Computed values

crystal; case; functional; remark; result
wurtzite ZnO(0001) surface bearing 5.6 bridging OH groups per nm²; etch step *Zn + *OH + HF(g) + H2O(g) → *Zn-F + H2O(g) + H2O(g) (HF turning OH into H2O, with H2O as the proton's relay), 1.08 nm² cell; r2SCAN+rVV10; "not checked against measurements; a better way to the gas may need less; a higher saddle may lie on the way; other bonds change too; the polar slab has an unscreened field; the saddle covers only a later part of the step"; effective activation energy Ea,eff (largest rise from any state to any subsequent state, desorption included) 2.62 eV
outward hopping of H atoms at the TiSi(210) surface with Si/Ti termination; axes b < c < a, the most weakly bound atom of an adsorbed layer of 10.3 H atoms/nm² (10 per cell), with the others left on the surface, from its most stable site up to 2.15 Å deep to that on the surface; BEEF-vdW on rescaled rev-vdW-DF2 geometries; "not checked against measurements; the saddle leads to a state with another adatom moved"; zero-point-exclusive overall barrier height 0.58 eV
amorphous SiO2 with 4.1 OH per nm²; "reaction O-H* + O-Pd(acac)* → (O)2Pd* + Hacac (later ligand exchange; following O-H* + Pd(acac)2 → O-Pd(acac)* + Hacac; the grafted Pd is bonded to one O and one OH of the surface), 1.45 nm² cell"; r2SCAN+rVV10; "this method missed its lab check on barriers; may be largely strain; one patch of a glass that a learned potential made; the path ends above the lowest product, and the step's own rise may be far lower"; overall ΔE‡ including the desorption step (greatest rise from any state to any that follows it) 3.69 eV
LaF3(0001) surface; ligand transfer F* + MoO2Cl2 → Cl* + MoO2FCl, which hands Cl to a top La atom (originally bonded to 9 F), 1.33 nm² cell; RPBE//r2SCAN+rVV10; "r2SCAN+rVV10 missed its lab check on barriers; a higher saddle may lie on the way; a lower path may exist; a more strongly bound state lies off this path; other bonds change too"; Ea,overall (largest rise from any state to a later one, incl. desorption) 0.35 eV
GaN(10-10) with adsorbed NH2 (one per top Ga) and H (one per top N); reaction N-H* + Ga(NMe2)3 → N-Ga(NMe2)2* + HNMe2 (first ligand exchange), 0.99 nm² cell; RPBE//r2SCAN+rVV10; "r2SCAN+rVV10 missed its lab check on barriers; the path ends above the lowest product, and the step's own rise may be far lower"; Ea,overall incl. desorption (largest energy increase from any state to a later one) 1.59 eV
clean monoclinic ZrO2(001) surface; "etch step *Zr + *OH + HCl(g) → *Zr-Cl + H2O(g) (HCl turning OH into H2O; once the site has reacted with 1 HCl), 1.07 nm² cell"; rev-vdW-DF2//r2SCAN+rVV10; "not checked against measurements; a higher saddle may lie on the way; a lower path may exist; includes a rearrangement after desorption; the reference surface relaxed to a lower form; the surface is metastable, as it has a lower form"; effective activation energy Ea,eff (largest rise from any state to any subsequent state, desorption included) 0.44 eV
fivefold site of GaF3(01-12); ligand transfer F* + NbCl5 → Cl* + NbFCl4, which hands Cl to a top Ga atom (originally bonded to 5 F), 2.01 nm² cell; r2SCAN+rVV10; "this method missed its lab check on barriers; a lower path may exist; a more strongly bound state lies off this path; no saddle was found; the ligand ends on another atom"; Ea,overall (largest rise from any state to a later one, incl. desorption) 1.35 eV
Si(111) surface with each topmost Si atom bonded to one H atom; etch step (*Si)3SiH + OH(g) → (*Si)3Si• + H2O(g) (OH• taking H), 1.15 nm² cell; RPBE//r2SCAN+rVV10; "r2SCAN+rVV10 missed its lab check on barriers; a lower path may exist; no saddle was found; semilocal DFT tends to lower or remove radicals' barriers"; effective activation energy Ea,eff (largest rise from any state to any subsequent state, desorption included) 0.00 eV
MgCl2(10-14) surface; ligand transfer Cl* + SiI(CH3)3 → I* + SiCl(CH3)3, which hands I to a top Mg atom (originally bonded to 5 Cl), 1.56 nm² cell; RPBE//r2SCAN+rVV10; "r2SCAN+rVV10 missed its lab check on barriers; includes a rearrangement after desorption"; Ea,overall (largest rise from any state to a later one, incl. desorption) 1.49 eV
outward N diffusion at stepped Ir(211); the most weakly bound atom of an adsorbed layer of 9.6 N atoms/nm² (7 per cell), with the others left on the surface, from its most stable site up to 2.15 Å deep to that on the surface; RPBE on rescaled rev-vdW-DF2 geometries; not checked against measurements; zero-point-exclusive overall barrier height 0.50 eV
fivefold site of ScF3(100); ligand transfer F* + HI → I* + HF, which hands I to a top Sc atom (originally bonded to 5 F), 1.62 nm² cell; ωB97M-V//r2SCAN+rVV10; "r2SCAN+rVV10 missed its lab check on barriers; a barrierless path may exist; a higher saddle may lie on the way; a more strongly bound state lies off this path; the saddle covers only a later part of the step; the saddle may be that of another motion"; Ea,overall (largest rise from any state to a later one, incl. desorption) 0.73 eV
α-AlF3 (11-20); ligand transfer F* + AlCl(CH3)2 → CH3* + AlFCl(CH3), which hands CH3 to a top Al atom (originally bonded to 5 F), 1.39 nm² cell; HSE06-D3(BJ)//r2SCAN+rVV10; "r2SCAN+rVV10 missed its lab check on barriers; a higher saddle may lie on the way; a lower path may exist; a more strongly bound state lies off this path"; Ea,overall (largest rise from any state to a later one, incl. desorption) 2.23 eV
inward diffusion of O at the Si-terminated hexagonal MoSi2(10-11) surface; the most weakly bound atom of an adsorbed layer of 5.6 O atoms/nm² (4 per cell), with the others left on the surface, from its most stable site on the surface to that up to 2.15 Å deep; r2SCAN+rVV10 on rescaled rev-vdW-DF2 geometries; "not checked against measurements; the saddle leads to a state with a displaced host atom"; zero-point-exclusive overall barrier height 2.11 eV
hydroxylated β-Ga2O3(010) with 5.8 terminal and 5.8 bridging OH/nm²; reaction O-H* + Sn(OMe)4 → O-Sn(OMe)3* + MeOH (first ligand exchange), 1.37 nm² cell; r2SCAN+rVV10; "this method missed its lab check on barriers; a higher saddle may lie on the way; other bonds change too; the path ends above the lowest product, and the step's own rise may be far lower"; Ea,overall incl. desorption (largest energy increase from any state to a later one) 3.06 eV
hydroxylated monoclinic HfO2(-111), with 2.3 terminal OH and 2.3 bridging OH per nm²; reaction O-H* + VOCl3 → O-VOCl2* + HCl (first ligand exchange), 1.31 nm² cell; rev-vdW-DF2//r2SCAN+rVV10; "r2SCAN+rVV10 missed its lab check on barriers; a lower path may exist; the path ends above the lowest product, and the step's own rise may be far lower; the products lie above the transition state; the saddle covers only part of the step; the saddle may be that of another motion"; Ea,overall incl. desorption (largest energy increase from any state to a later one) 0.57 eV
out-diffusion of N toward the ferromagnetic Ni(111) surface; the most weakly bound atom of an adsorbed layer of 4.2 N atoms/nm² (2 per cell), with the others left on the surface, from its most stable site 2.15 to 4.3 Å deep to that up to 2.15 Å deep; BEEF-vdW on rescaled rev-vdW-DF2 geometries; not checked against measurements; zero-point-exclusive overall barrier height 1.57 eV
hydroxylated (0001) surface of hexagonal La2O3 with 10.0 OH groups per nm²; reaction O-H* + La(iPrCp)3 → O-La(iPrCp)2* + iPrCpH (first ligand exchange), 1.20 nm² cell; r2SCAN+rVV10; "this method missed its lab check on barriers; a higher saddle may lie on the way"; Ea,overall incl. desorption (largest energy increase from any state to a later one) 1.24 eV
MgO(100) (clean surface); "etch step *Mg + *OH + HCl(g) → *Mg-Cl + H2O(g) (HCl turning OH into H2O; once the site has reacted with 1 HCl), 1.41 nm² cell"; r2SCAN+rVV10; "not checked against measurements; a higher saddle may lie on the way; includes a rearrangement after desorption"; effective activation energy Ea,eff (largest rise from any state to any subsequent state, desorption included) 1.35 eV
bulkward diffusion of S at C54-phase TiSi2(131) (Si/Ti termination); axes a < b < c, 1.4 S atoms/nm², from its most stable site on the surface to that 2.15 to 4.3 Å deep; rev-vdW-DF2; "not checked against measurements; the saddle leads to a state with a displaced host atom"; zero-point-exclusive overall barrier height 5.04 eV
InF3(01-12) surface; ligand transfer F* + Ga(CH3)3 → CH3* + GaF(CH3)2, which hands CH3 to a top In atom (originally bonded to 6 F), 1.17 nm² cell; rev-vdW-DF2//r2SCAN+rVV10; "r2SCAN+rVV10 missed its lab check on barriers; a higher saddle may lie on the way; a ligand has nearly transferred in the adsorbed state; a more strongly bound state lies off this path; the barrier may be largely the molecule's release from another site; the saddle may be that of another motion"; Ea,overall (largest rise from any state to a later one, incl. desorption) 1.26 eV
outward hopping of F at the Si termination of TaSi2(10-12); the most weakly bound atom of an adsorbed layer of 9.8 F atoms/nm² (10 per cell), with the others left on the surface, from its most stable site up to 2.15 Å deep to that on the surface; r2SCAN+rVV10 on rescaled rev-vdW-DF2 geometries; "not checked against measurements; the layer reconstructs the surface, and other reconstructions may be lower; metastable, as a structure with a displaced host atom lies over 1 eV lower; the saddle leads to a state with another adatom moved"; zero-point-exclusive overall barrier height 0.13 eV
fluorinated α-Al2O3(0001) with 10.2×10¹⁴ F/cm²; "ligand transfer F* + Al(CH3)3 → CH3* + AlF(CH3)2, which hands CH3 to a top Al atom (originally bonded to 2 O and 2 F; already with 2 CH3 in place of as many F), 1.37 nm² cell"; r2SCAN+rVV10; "this method missed its lab check on barriers; a lower path may exist; other bonds change too; the barrier may be largely the molecule's release from another site; the product has a lower form; the starting surface has a lower form"; Ea,overall (largest rise from any state to a later one, incl. desorption) 4.21 eV
F migration (inward) at RuAl(100) (Al termination); the most weakly bound atom of an adsorbed layer of 9.8 F atoms/nm² (7 per cell), with the others left on the surface, from its most stable site on the surface to that up to 2.15 Å deep; rev-vdW-DF2; "not checked against measurements; the saddle leads to a state with another adatom moved"; zero-point-exclusive overall barrier height 2.54 eV
F migration (inward) at Al3Ti(110) (Al termination); 1.4 F atoms/nm², from its most stable site up to 2.15 Å deep to that 2.15 to 5 Å deep; RPBE on rescaled rev-vdW-DF2 geometries; not checked against measurements; zero-point-exclusive overall barrier height 0.29 eV
inward diffusion of oxygen at the Al-terminated (110) face of γ-TiAl; indices of the four-atom cell, the most weakly bound atom of an adsorbed layer of 10.2 O atoms/nm² (7 per cell), with the others left on the surface, from its most stable site on the surface to that up to 2.15 Å deep; RPBE on rescaled rev-vdW-DF2 geometries; "not checked against measurements; the saddle leads to a state with another adatom moved"; zero-point-exclusive overall barrier height 0.87 eV
S migration (inward) at PtSi(011) (Si termination); axes b < a < c, 1.3 S atoms/nm², from its most stable site on the surface to that up to 2.37 Å deep; RPBE on rescaled rev-vdW-DF2 geometries; "not checked against measurements; the saddle leads to a state with a displaced host atom"; zero-point-exclusive overall barrier height 4.05 eV
outward hopping of B at the Si termination of ZrSi2(021); axes c < a < b, 1.6 B atoms/nm², from its most stable site 2.58 to 5.16 Å deep to that up to 2.58 Å deep; rev-vdW-DF2; "not checked against measurements; metastable, as a structure with a displaced host atom lies lower; the saddle leads to a state with a displaced host atom"; "zero-point-exclusive overall barrier height 0.62 eV; zero-point energy (ZPE) contribution to the activation barrier -0.01 eV; rate prefactor ν at 300 °C 4.5e+12 s⁻¹"
near-surface diffusion of atomic N into the Rh(100) slab; the most weakly bound atom of an adsorbed layer of 10.4 N atoms/nm² (6 per cell), with the others left on the surface, from its most stable site up to 2.15 Å deep to that 2.15 to 4.3 Å deep; r2SCAN+rVV10 on rescaled rev-vdW-DF2 geometries; "not checked against measurements; a whole plane shifted sideways, so it may depend on the slab's size; metastable, as a structure with one of the layer's atoms under the surface lies lower"; zero-point-exclusive overall barrier height 0.84 eV
outward migration of oxygen at Ru(10-11); the most weakly bound atom of an adsorbed layer of 4.5 O atoms/nm² (3 per cell), with the others left on the surface, from its most stable site 2.15 to 4.3 Å deep to that up to 2.15 Å deep; rev-vdW-DF2; not checked against measurements; "zero-point-exclusive overall barrier height 1.47 eV; zero-point energy (ZPE) contribution to the activation barrier -0.04 eV; rate prefactor ν at 300 °C 9.5e+12 s⁻¹"
TiN(111) terminated by a full NH layer at the next N lattice sites; reaction N-H* + TiBr4 → N-TiBr3* + HBr (first ligand exchange), 0.93 nm² cell; rev-vdW-DF2//r2SCAN+rVV10; "r2SCAN+rVV10 missed its lab check on barriers; a higher saddle may lie on the way; a lower path may exist; the path ends above the lowest product, and the step's own rise may be far lower"; Ea,overall incl. desorption (largest energy increase from any state to a later one) 1.02 eV
outward diffusion of H at the Ti(0001) surface; 1.9 H atoms/nm², from its most stable site up to 2.15 Å deep to that on the surface; rev-vdW-DF2; "this method missed its lab check; magnetic, but relaxed without spin"; "zero-point-exclusive overall barrier height 0.36 eV; zero-point energy (ZPE) contribution to the activation barrier -0.01 eV; rate prefactor ν at 300 °C 1e+13 s⁻¹"
β-Si3N4(0001) with 6.0 surface NH2 and 6.0 surface NH species per square nanometre; reaction CoCp(CO)2 → Co(C5H5)(CO)* + CO (neutral ligand's displacement), 1.50 nm² cell; RPBE//r2SCAN+rVV10; "not checked against measurements; a spin crossing wasn't calculated"; Ea,overall incl. desorption (largest energy increase from any state to a later one) 2.01 eV